First-principles data

crystal; symmetry; case; method; remark; result
LaFePtB₂; F222; -; DFT (r2SCAN); -; atomic volume 14.7 Å^3/atom
wolframite-type magnesium tungstate; P2/c; W-site Sr, 1 of 8 replaced; SOGGA11; doubtful: it includes the strain energy of another functional's geometry; energy of substitution 8.79 eV